orthorhombic ordered WS1.5Se0.5 [Pmm2] was studied in PBE+D3(BJ), where its formation energy per atom equals -0.84 eV/atom.

monoclinic Sn2PbSi [P2_1/m] was studied in r2SCAN+rVV10 (remark: doubtful: it includes the strain energy of another functional's geometry), where its formation energy per atom equals 0.21 eV/atom.

tetragonal LiPt6Cd [P4/mmm] was studied in r2SCAN meta-GGA, where its formation energy per atom equals -0.34 eV/atom.

tetragonal Cd2ZnSe3 [I-4m2] was studied in PET-OMAD-S (machine-learned potential), where its formation energy per atom equals -0.59 eV/atom.

monoclinic LaScSi2O7 [C2] was studied in PW91 (remark: doubtful: it includes the strain energy of another functional's geometry), where its formation energy per atom equals -3.17 eV/atom.

hexagonal MnWSn [P6_3/mmc] was studied in DFT (PBEsol), where its formation energy per atom equals 0.69 eV/atom.

monoclinic Ni3Sn2Sb2 [Cm] was studied in DFT (PBE) (remark: doubtful: it includes the strain energy of another functional's geometry), where its formation energy per atom equals -0.07 eV/atom.

Within r2SCAN meta-GGA, Hf4NbN5 [R-3m] is found to have a formation energy per atom of -1.74 eV/atom.

Within DFT-LDA, hexagonal ReWSe2Te2 [P-6m2] (remark: doubtful: it includes the strain energy of another functional's geometry) is found to have a formation energy per atom of -0.08 eV/atom.

Within vdW-DF-cx, Sc2V2CoCu [P4/mmm] (remark: doubtful: it includes the strain energy of another functional's geometry) is found to have a formation energy per atom of -0.01 eV/atom.

Within DFT (PBEsol), trigonal ordered ZrS0.75Se1.25 [P3m1] (remark: doubtful: it includes the strain energy of another functional's geometry) is found to have a formation energy per atom of -1.44 eV/atom.

tetragonal ordered In0.5Ga0.5S [P4/mmm] was studied in r2SCAN+D3(BJ), where its formation energy per atom equals -0.54 eV/atom.

Within PET-OMat-S (machine-learned potential), orthorhombic Fe8Co5Pd3 [Cmm2] is found to have a formation energy per atom of 0.02 eV/atom.

Within r2SCAN meta-GGA, orthorhombic Pb2InN [Cmcm] (remark: doubtful: it includes the strain energy of another functional's geometry) is found to have a formation energy per atom of 0.36 eV/atom.

hexagonal NbWSi [P-62m] was studied in PET-OMat-S (machine-learned potential), where its formation energy per atom equals -0.42 eV/atom.

rhombohedral HgCd4S3Se2 [R3m] was studied in DFT (PBEsol), where its formation energy per atom equals -0.51 eV/atom.

Within DFT (PBE), orthorhombic Nd2Mn3Ga9 [Cmcm] is found to have a formation energy per atom of -0.34 eV/atom.

Within DFT-LDA, rhombohedral ordered Sn0.5Ge0.5N [R3m] (remark: doubtful: it relaxed to a cell whose proportions differ from the given one's by over 8%) is found to have a formation energy per atom of -0.10 eV/atom.

Nb6HgSn [Pm-3] was studied in DFT (PBE), where its formation energy per atom equals -0.01 eV/atom.

trigonal AuPdSn2 [P3m1] was studied in PET-OMat-S (machine-learned potential), where its formation energy per atom equals -0.35 eV/atom.

cubic TaCu [Pm-3m] was studied in PET-OMAD-S (machine-learned potential), where its formation energy per atom equals 0.19 eV/atom.

Within SevenNet-l3i5 (machine-learned potential), trigonal Ru5Co [P-3m1] is found to have a formation energy per atom of 0.03 eV/atom.

Within WC, La3TiAl2O9 [Cmmm] is found to have a formation energy per atom of -3.42 eV/atom.

orthorhombic In3Ga2AlAs6 [C222] was studied in DFT (PBE) (remark: doubtful: it includes the strain energy of another functional's geometry), where its formation energy per atom equals -0.29 eV/atom.

Within SevenNet-l3i5 (machine-learned potential), trigonal YLaAl2O6 [P-3m1] is found to have a formation energy per atom of -3.15 eV/atom.

Within DFT (PBE), hexagonal ordered Ta0.5Nb0.5N [P-6] is found to have a formation energy per atom of -1.19 eV/atom.

Within DFT (PBEsol), a sheet of TiS2 is found to have a formation energy per atom of -1.41 eV/atom.

Within WC, monoclinic NiFe [P2/m] is found to have a formation energy per atom of -0.03 eV/atom.

cubic Rb2AuAlF6 [Fm-3m] was studied in SevenNet-l3i5+D3(BJ) (machine-learned potential), where its formation energy per atom equals -2.70 eV/atom.

Within RPBE, orthorhombic Rb2Pd3Se4 [Fddd] is found to have a formation energy per atom of -0.70 eV/atom.

tetragonal HfTlAlP2 [P-4m2] was studied in DFT (PBEsol), where its formation energy per atom equals -0.22 eV/atom.

Within r2SCAN+rVV10, W3MoSe5Te3 [P3m1] (remark: doubtful: it includes the strain energy of another functional's geometry) is found to have a formation energy per atom of -0.41 eV/atom.